First-principles data

Q: What does PBEsol on HSE06 geometries give for a Zn atom occupying a Si lattice site (Zn_Si) in zincblende silicon carbide (3C polytype, charge +1, spin 3/2, about Td symmetry, nucleus: C with 4 Si at 1.88 to 1.89 Å, 6.02 Å from the atom with the most spin, mean of 12 alike)?
A: The isotropic ¹³C hyperfine coupling a is 0.29 MHz, the axial ¹³C hyperfine coupling b (A∥ = a + 2b) is 0.53 MHz and the net spin on the atom (in its Voronoi cell) is 0.015 electrons.

Q: What does transition-state theory with Eckart tunneling on r²SCAN-D4//ωB97X-D3(BJ) give for the RuF4 + CH3F abstraction channel of the gas-phase RuF5 + CH3 reaction (remark: not checked against measurements; overstated, as the saddle lies below the reactants)?
A: The log10 of the rate constant in cm³ molecule⁻¹ s⁻¹ (100 °C, high-pressure limit) is -10.8, the log10 of the rate constant in cm³ molecule⁻¹ s⁻¹ (200 °C, high-pressure limit) is -11.2, the log10 of the rate constant in cm³ molecule⁻¹ s⁻¹ (300 °C, high-pressure limit) is -11.5 and the log10 of the rate constant in cm³ molecule⁻¹ s⁻¹ (400 °C, high-pressure limit) is -11.7.

Q: What does r²SCAN with half a core hole give for an O atom (neighbours Ga at 1.85 Å (which has 5 O), Ga at 1.86 Å (5 O), Zn at 1.87 Å (4 O)) in amorphous GaZnO_x (Ga/Zn = 2/1) (pristine, quenched model 2, 1 eV broadening, energies calibrated against the measured ZnO peak) (remark: such values missed their lab check; a learned potential made the glass)?
A: The onset of the O K-edge absorption (where the cross-section reaches 0.25 Mb) is 532.73 eV, the centroid of the O K-edge absorption (over 528 to 548 eV) is 539.55 eV, the peak energy of the O K-edge absorption (1st of 3 peaks) is 535.6 eV, the peak energy of the O K-edge absorption (2nd of 3 peaks) is 542.6 eV and the peak energy of the O K-edge absorption (3rd of 3 peaks) is 546.7 eV.

Task: estimate the r²SCAN+rVV10 result for the band of the umbrella of CH3 bonded to C (2 modes per cell) at the reacting site after the step Ru(dmbd)(CO)3 → Ru(dmbd)(CO)2* + CO (dmbd = 2,3-dimethylbutadiene) on hydroxylated α-Al2O3(0001), with 15.3 bridging OH per nm² (1.4 nm² cell) (remark: such values missed their lab check in r2SCAN+rVV10; the product may have lower forms).
Answer: harmonic wavenumber (intensity-weighted mean) 1400 cm-1

Task: estimate the harmonic transition-state theory on rev-vdW-DF2 result for the reaction TaH(NH2)Cp2* + H* → Ta(NH2)Cp2* + H2* on N-terminated ε-TaN(10-11) (remark: this method missed its lab check on barriers; an adsorbate's ring lies on the surface, and has nearly left its metal; the path's real top is probably higher; only an estimate, as no saddle converged; a reactant or product has no intact minimum).
Answer: log10 of the forward rate constant in s⁻¹ (200 °C, per site at unit coverages) -3.7, log10 of the forward rate constant in s⁻¹ (300 °C, per site at unit coverages) -0.6 and log10 of the forward rate constant in s⁻¹ (400 °C, per site at unit coverages) 1.6

Q: What does DFT (r2SCAN) give for cleavage through a sheet of Pb on Ir sites in the (111) plane of Ir in Fm-3m (3.91 Pb per nm² or 1 per 4 primitive cells of the plane, neutral cell, cut between atomic planes 2.22 Å apart)?
A: The rigid separation energy (rigidly separated, far apart) is 3.989 J/m².

Q: What does DFT (r2SCAN) give for an O atom (bonded to 1 In and 3 Zn; 3.37 Å from the defect) at an O vacancy with one H 4.1 Å away (charge -1; as H on metal; the missing O was bonded to 2 In and 2 Zn; the metals nearest to the vacant site are Zn at 1.6 Å, In at 1.8 Å, In at 2.5 Å, In at 3.1 Å and Zn at 3.3 Å) in amorphous InZnO_x (In/Zn = 1/1) (remark: not checked against measurements; a learned potential made the glass; metals trap two of the electrons, and in HSE06 such forms are almost never as stable as charge +1; without the cell's charged background, about 0.2 eV higher per unit of positive charge; with the core hole its sign may differ)?
A: The initial-state O 1s binding-energy shift (relative to its element's mean in the defect-free film) is 0.39 eV and the initial-state O 1s binding-energy shift (relative to the same atom without the defect) is 0.12 eV.

Q: What does transition-state theory with Eckart tunneling on PBE0-D3(BJ)//ωB97X-D3(BJ) give for Sc(N(CH3)2)3(g) + H(g) → Sc(CH3NCH2)(N(CH3)2)2(g) + H2(g) (remark: not checked against measurements; in ωB97M-V at 300 °C it's limited by collisions, so only an upper bound; overstated, as the saddle lies below the reactants)?
A: The log10 of the rate constant in cm³ molecule⁻¹ s⁻¹ (100 °C, high-pressure limit) is -8.7, the log10 of the rate constant in cm³ molecule⁻¹ s⁻¹ (200 °C, high-pressure limit) is -8.6, the log10 of the rate constant in cm³ molecule⁻¹ s⁻¹ (300 °C, high-pressure limit) is -8.6 and the log10 of the rate constant in cm³ molecule⁻¹ s⁻¹ (400 °C, high-pressure limit) is -8.6.

Q: What does DFT (r2SCAN) give for an O atom (of a hydroxyl; neighbours Ga at 2.01 Å (which has 4 O), Ga at 2.01 Å (3 O); H at 0.970 Å; 0.97 Å from the defect) at interstitial H (charge -1; as a hydroxyl; nearest metals Ga at 2.4 Å, Ga at 2.5 Å, Ga at 2.6 Å, Ga at 3.1 Å and Ga at 3.2 Å) in amorphous Ga-Zn oxide (Ga:Zn = 5:1) (remark: not checked against measurements; a learned potential made the glass; metals trap two of the electrons; includes a lasting rearrangement of the glass; without the cell's charged background, about 0.2 eV higher per unit of positive charge; with the core hole its sign may differ)?
A: The initial-state O 1s binding-energy shift (relative to its element's mean in the defect-free film) is 0.91 eV and the initial-state O 1s binding-energy shift (relative to the same atom without the defect) is 0.80 eV.

Q: What does r²SCAN+rVV10 give for the band of the in-plane vibration of H bonded to three Ru (the lower in wavenumber of 2 such; one mode per cell) at the reacting site after the step OMe* → H2C=O* + H* (earlier: OMe is adsorbed alone) on clean Ru(0001) (1.0 nm² surface cell) (remark: such values missed their lab check in r2SCAN+rVV10; the product may have lower forms)?
A: The harmonic wavenumber is 764 cm-1 and the harmonic wavenumber with D in place of H is 540 cm-1.

Task: estimate the PBEsol + non-self-consistent spin-orbit coupling on rescaled r²SCAN geometries result for a free-standing 2.98 nm thick (100) film of ZrN in Fm-3m (13 atomic layers, 300 K, current along [011]) (remark: not checked against measurements).
Answer: ballistic conductance per width 39.7 G₀/nm, ballistic conductance per cross-sectional area 1.04 ×10¹⁵ S/m², ratio to the bulk's ballistic conductance per area 0.913 and ratio to the bulk's conductivity (at the same constant relaxation time) 0.841

Q: What does hybrid DFT (HSE06) give for a N-on-B antisite defect (N_B) in c-boron nitride (total magnetic moment 0 μB for q = 0 and 1 μB for q = -1) (remark: a lower electronic state was found; such values missed their lab check)?
A: The relaxation energy (charge 0, from the geometry of charge -1) is 2.07 eV, the Huang Rhys factor (charge 0, from the geometry of charge -1) is 21, the effective phonon energy (charge 0, along the 0/-1 configuration coordinate) is 97 meV, the effective phonon energy (charge -1, along the 0/-1 configuration coordinate) is 77 meV and the emission width at 0 K (hole capture at charge -1) is 0.62 eV.

Q: What does rev-vdW-DF2 give for the band of the O-H stretch of hydrogen-bonded OH bonded to Ga and In (one mode per cell) at the reacting site after the step O-SiH2(NEt2)* + H2O → O-SiH2(OH)* + HNEt2 (earlier: SiH2(NEt2)2 binds at O-H and loses NEt2 as HNEt2) on a-InGaZnO4 (6.9 OH/nm²) (1.2 nm² surface cell) (remark: not checked against measurements; one small patch, and a learned potential made the glass; the product may have lower forms)?
A: The infrared intensity (per cell, field normal to the surface) is 12 km/mol.

Q: What does rev-vdW-DF2//r²SCAN+rVV10 give for the reaction O-Si(SiCl3)Cl2* + Me2NNH2 → O-Si(SiCl3)Cl(NHNMe2)* + HCl (co-reactant's ligand exchange; following O-H* + Si2Cl6 → O-Si(SiCl3)Cl2* + HCl; the grafted Si is bonded to one O of the surface; SiCl3 = trichlorosilyl) on (101) surface of α-cristobalite SiO2 with 4.9 Q³ silanols per nm² (cell area 1.63 nm²) (remark: r2SCAN+rVV10 missed its lab check on barriers; a higher saddle may lie on the way; no saddle was found)?
A: The activation barrier (from the adsorbed state) is 0.88 eV.

Task: estimate the PBEsol on HSE06 geometries result for a pair made of a F atom occupying an O lattice site and a vacant O site (F_O–Va_O) in ferroelectric orthorhombic hafnium oxide (charge 0, spin 1/2, on the O site with 3 Hf at a mean 2.10 Å and the O site with 4 Hf at a mean 2.18 Å, about C1 symmetry, nucleus: Hf with 7 O at 2.04 to 2.27 Å, 3.49 Å from the atom with the most spin) (remark: the electron may be partly the host's own).
Answer: net spin on the atom (in its Voronoi cell) 0.009 electrons

Task: estimate the BEEF-vdW on rescaled rev-vdW-DF2 geometries result for N at a subsurface interstitial site of Pt(111) (least tightly bound of 5 adsorbed N per cell (10.6 per nm²), incorporated at its most favorable site 2.15 to 4.3 Å into the slab, with the others kept on the surface) (remark: the same calculation in rev-vdW-DF2 missed its lab check on pure metals; reference state: metastable, as a structure with two adatoms bonded lies lower).
Answer: energy relative to N on the surface -0.48 eV

Task: estimate the HISS result for near-interfacial O_i defect in an a-HfO2/a-InGaZnO4 stack (3.8 Å from interface 1 on the amorphous HfO2 side, 3 Hf neighbours at q = +2, 1 Ga, 2 Hf and 1 In neighbours at q = -2) (remark: one site in one model; one charge is only metastable; the defect moves or rebonds away from this site; the same calculation in HSE06 missed its lab check).
Answer: transition level above valence band of amorphous InGaZnO4 (0/-1) 3.58 eV

Q: What does ωB97M-V/SMD//B3LYP-D4 give for the second transition state in the aqueous cleavage of the Al-N bond of AlCl2(H2O)-NH2 (a cluster model of AlN) by HF (3 further explicit waters, etchant at 1 mol/L, a path on which the metal first binds the new group; at this point: Al-N breaks and H transfer)?
A: The Al-N Wiberg bond order (bond to the leaving group) is 0.11, the intrinsic atomic orbital charge on the central Al is 1.24 e and the intrinsic atomic orbital charge on the leaving N is -0.84 e.

Q: What does PW6B95-D3(BJ)//ωB97X-D3(BJ) give for the product complex of the gas-phase ligand exchange HfI4 + GeH4 → HfHI3 + GeH3I (singlet) (remark: not checked against measurements)?
A: The enthalpy at 298 K relative to the separated reactants is 84.4 kJ/mol.

Task: estimate the DFT (r2SCAN) result for a pair made of C on a lattice site and a Na interstitial (C_Si–Na_i) in diamond cubic silicon (total magnetic moment 0 μB for q = +1 and 1 μB for q = 0) (remark: a lower electronic state was found; one charge is never the lowest (negative U); the pair isn't bound at some charges; one vibration describes it poorly; such values missed their lab check).
Answer: Huang Rhys factor (charge +1, from the geometry of charge 0) 23, effective phonon energy (charge +1, along the +1/0 configuration coordinate) 39 meV and effective phonon energy (charge 0, along the +1/0 configuration coordinate) 18 meV

Task: estimate the ωB97X-D3(BJ) result for the product-side complex in the gas-phase protolytic ligand exchange Rh(CH2CHCH2)3 + PH3 → Rh(CH2CHCH2)2(PH2) + CH3CHCH2 (singlet state).
Answer: entropy at 298 K and 1 bar relative to the separated reactants -155.6 J/(mol K) and total Hirshfeld charge on the first reactant's atoms 0.19 e

Task: estimate the HSE06 on r²SCAN geometries result for MgZnO2 (Pmc21) with Nb on 6.25% of the Mg sites (1.3×10²¹ cm⁻³) (ordered alloy, periodic array of neutral dopants, at the undoped r2SCAN lattice, no spin-orbit coupling) (remark: not checked against measurements).
Answer: band velocity relative to the undoped band's (corrected for the array's band folding, at the Fermi surface) 1.01, spectral weight kept by the unfolded band (at the Fermi surface) 96 %, share of the band on Nb (at the Fermi surface) 2.2 % and share of the band on the replaced atom before doping (at the Fermi surface) 0.6 %

Q: What does ωB97M-V//ωB97X-D3(BJ) give for vapor-phase GeH4 addition to RuO4 producing RuO2(GeH3O)(OH) (remark: not checked against measurements)?
A: The activation enthalpy at 298 K (from separated reactants, singlet path) is 27.9 kJ/mol.

Q: What does r²SCAN+rVV10 give for the ligand transfer F* + Zn(acac)2 → acac* + ZnF(acac), which hands acac to the added Al atom (originally bonded to 5 F) on defective α-AlF3(01-12) surface with one AlF3 added as an ad-unit (1.92 nm² supercell) (remark: the saddle covers only part of the step)?
A: The Bader charge of the reacting Al atom at the transition state is 2.65 e, the Bader charge of the reacting F atom at the transition state is -0.87 e and the Bader charge of the reacting Zn atom at the transition state is 1.39 e.